HSE06 + SOC gives a ZnTe/InxAl1−xAs (x = 0.625) heterostructure on a (110) AlP0.3125Sb0.6875 substrate (remark: this method failed a lab check: barrier for electrons) a conduction band offset Ec(In0.625Al0.375As) − Ec(ZnTe) of -1.121 eV.